Computed values

| crystal | case | functional | remark | trap energy E$_T$ − E$_V$ for the +2/+1 transition, with respect to the a-In$_2$O$_3$ valence band [eV] |
|---|---|---|---|---|
| V_In with added H near the a-HfO$_2$/a-In$_2$O$_3$ interface | within non-crystalline In$_2$O$_3$, 3.0 Å from interface no. 1 | r²SCAN | one site in one model; a metastable level in HSE06; the glass itself may hold the carrier; includes a wider rearrangement of the stack; its depth differs with its charge; the same calculation in HSE06 missed its lab check | 0.74 |